DFT results

r²SCAN+rVV10 run on C₁₂H₈MnN₄S₂ (C2/c, No. 15) finished: occupation n_1s per H atom = 0.7, barycentre of the filled part of the H 1s band referenced to the valence band edge Ev = -6.82 eV, occupation n_3p per S atom = 4.3, barycentre of the filled part of the S 3p band referenced to the valence band edge Ev = -2.97 eV
r²SCAN+rVV10 run on FeVTe₄ (C2/m, No. 12) finished: maximum spin moment within an atomic sphere = 2.53 μ_B
r²SCAN run on LuB4 (P4/mbm) finished: Fermi-level density of states = 0.087 per eV per atom
HSE06 run on T′-La2PdO4 (I4/mmm) finished: computed bandgap energy = 0.57 eV